Crystal	Symmetry	Theory	Remark	Result
Ho(0001) with an AuSn(101̄1) overlayer	-	r²SCAN+rVV10	-	W_sep 3.02 J m-2; shortest nearest-neighbor distance across the interface 2.81 angstrom; contact potential difference 1.26 eV
LaN(100) with a GaP(110) overlayer	-	r²SCAN+rVV10	-	W_sep 0.946 J m-2; shortest nearest-neighbor distance across the interface 1.98 angstrom; interfacial dipole shift 2.31 eV
hexagonal CuI(101̄0) with a hexagonal Co(101̄0) overlayer	-	r²SCAN+rVV10	this method failed a lab check: work of separation	W_sep 1.62 J m-2
Fm-3m Pt(111) on P-31m SrSb2O6(10-11)	-	r²SCAN+rVV10	this method failed a lab check: work of separation	W_sep 1.45 J m-2
ZnTe(110) with a Si₃Ge(112) [diamond structure (110)] overlayer	-	r²SCAN+rVV10	-	W_sep 1.12 J m-2; shortest nearest-neighbor distance across the interface 2.31 angstrom; interfacial dipole shift 0.821 eV
Na₂Se(110) with an AlInP₂(100) [zincblende (110)] overlayer	-	r²SCAN+rVV10	-	W_sep 0.645 J m-2; shortest nearest-neighbor distance across the interface 2.46 angstrom; interfacial dipole shift 1.79 eV
Fdd2 Sr3P4(110) on I41/amd BaCu2O2(001)	-	r²SCAN+rVV10 with HSE06 band edges	-	valence-band offset (Sr₃P₄ minus BaCu₂O₂) 1.00 eV; conduction-band offset (Sr₃P₄ minus BaCu₂O₂) -0.0818 eV
P-4m2 AlGaAs2(001) [zincblende (100)] on I41/a BaWO4(001)	-	r²SCAN+rVV10	-	W_sep 0.777 J m-2; shortest nearest-neighbor distance across the interface 2.09 angstrom; interfacial dipole shift 1.50 eV
In₀.₃₇₅Al₀.₀₆₂₅Ga₀.₅₆₂₅As/In₀.₂₅Ga₀.₇₅As₀.₅Sb₀.₅ interface (substrate: InP(001))	-	HSE06 + spin-orbit coupling	-	conduction-band offset (In₀.₂₅Ga₀.₇₅As₀.₅Sb₀.₅ minus In₀.₃₇₅Al₀.₀₆₂₅Ga₀.₅₆₂₅As) 0.255 eV; valence-band offset (In₀.₃₇₅Al₀.₀₆₂₅Ga₀.₅₆₂₅As minus In₀.₂₅Ga₀.₇₅As₀.₅Sb₀.₅) -0.446 eV; calculated bandgap of In₀.₃₇₅Al₀.₀₆₂₅Ga₀.₅₆₂₅As 0.719 eV; calculated bandgap of In₀.₂₅Ga₀.₇₅As₀.₅Sb₀.₅ 0.527 eV
Ba₂BiSbO₆(112̄0) with a PtAl(110) overlayer	-	r²SCAN+rVV10	this method failed a lab check: work of separation	W_sep 2.14 J m-2
Ca4OSe3	Pmn21	r²SCAN	-	formation energy from the elements -2.3 eV atom⁻¹
BiTaO₄(010)/Rb₂S(110) heterostructure, fit 2	-	r²SCAN+rVV10 with HSE06 band edges	-	valence-band offset (BiTaO₄ minus Rb₂S) -2.20 eV; conduction-band offset (BiTaO₄ minus Rb₂S) -0.945 eV
R3m InSe(0001) on P63/m Ca5P3O12F(11-20)	-	r²SCAN+rVV10 with HSE06 band edges	-	valence-band offset (InSe minus Ca₅P₃O₁₂F) 1.63 eV; conduction-band offset (InSe minus Ca₅P₃O₁₂F) -4.79 eV
tetragonal BaTiO₃(100) with a WC(101̄0) overlayer	-	r²SCAN+rVV10	this method failed a lab check: work of separation	W_sep 1.47 J m-2
MoP(101̄1) on top of InPO₄(001)	-	r²SCAN+rVV10 with HSE06 band edges	this method failed a lab check: a barrier's change between two metals on one substrate	n-type barrier height 2.07 eV; p-type barrier height 2.46 eV
KMgF₃(110)/BaMg₂P₂(0001) heterostructure	-	r²SCAN+rVV10 with HSE06 band edges	-	valence-band offset (KMgF₃ minus BaMg₂P₂) -6.78 eV; conduction-band offset (KMgF₃ minus BaMg₂P₂) 1.26 eV
AlO₆Y₃	Cmc2₁	r²SCAN	-	ρ 4.96 g/cm³; decomposition energy (negative if stable) 15 meV per atom; atomization energy per atom 7.04 eV atom⁻¹
P-3m1 La2O2Se(0001) on P63/mmc WS2(0001)	-	r²SCAN+rVV10	-	W_sep 0.394 J m-2; shortest nearest-neighbor distance across the interface 3.02 angstrom; interfacial dipole shift -0.183 eV
ordered Bi₂Se₁.₅S₁.₅	R3m	HSE	-	calculated E_g 0.9 eV
BaMg₂P₂(101̄1) with a Ti₂AlC(0001) overlayer	-	r²SCAN+rVV10	this method failed a lab check: work of separation	W_sep 1.79 J m-2
P63/mmc Hf2S(0001) on P3121 Te(10-10)	-	r²SCAN+rVV10	-	shortest nearest-neighbor distance across the interface 2.79 angstrom; interfacial dipole shift -0.378 eV
NaCl(100)/BaMoO₄(001) heterostructure	-	r²SCAN+rVV10 with HSE06 band edges	-	valence-band offset (NaCl minus BaMoO₄) 0.173 eV; conduction-band offset (NaCl minus BaMoO₄) 1.33 eV
ErAuSn(110)/CuGaS₂(101) heterostructure	-	r²SCAN+rVV10 with HSE06 band edges	4f levels left out	valence-band offset (ErAuSn minus CuGaS₂) 1.25 eV; conduction-band offset (ErAuSn minus CuGaS₂) -0.908 eV
InAs/InₓAl₁₋ₓSb (x = 0.125) interface (substrate: InAs(110))	-	HSE06 + spin-orbit coupling	-	conduction-band offset (In₀.₁₂₅Al₀.₈₇₅Sb minus InAs) 1.25 eV; valence-band offset (InAs minus In₀.₁₂₅Al₀.₈₇₅Sb) -0.382 eV; calculated bandgap of InAs 0.300 eV; calculated bandgap of In₀.₁₂₅Al₀.₈₇₅Sb 1.16 eV
CoAl₂O₄(111) with a MoP(0001) overlayer	-	r²SCAN+rVV10	-	shortest nearest-neighbor distance across the interface 2.02 angstrom; interfacial dipole shift -1.11 eV
In₆S₇(001)/trigonal GeO₂(101̄1) heterostructure	-	r²SCAN+rVV10 with HSE06 band edges	-	valence-band offset (In₆S₇ minus GeO₂) 3.61 eV; conduction-band offset (In₆S₇ minus GeO₂) -1.11 eV
Sb₂Se₃(100) with a FeCo(110) overlayer	-	r²SCAN+rVV10	this method failed a lab check: work of separation	W_sep 1.53 J m-2
SrCaGe(001) with a LaPd₃(100) overlayer, fit 3	-	r²SCAN+rVV10	this method failed a lab check: work of separation	W_sep 2.47 J m-2
ML MoTe₂/ZrTe₂	-	r²SCAN+rVV10 with HSE06 band edges	this method failed a lab check: a barrier's change between two contacts, against spectra	n-type barrier height 1.17 eV; p-type barrier height 0.210 eV
SiH/GeS vdW heterojunction	-	HSE06 with r²SCAN's spin-orbit shift	-	calculated bandgap of GeS 2.38 eV; calculated bandgap of SiH 2.91 eV
ML InSe/Sn(100)	-	r²SCAN+rVV10	-	work per unit area to rigidly separate the interface 0.316 J m-2; interface distance d 3.40 angstrom; contact work function 4.19 eV; vacuum level shift on adding the 2D layer 0.150 eV
ordered ZnSe₀.₇₅S₀.₂₅	R3m	r²SCAN	-	ρ 5.02 g/cm³; decomposition energy (negative if stable) 9 meV per atom; atomization energy per atom 2.93 eV atom⁻¹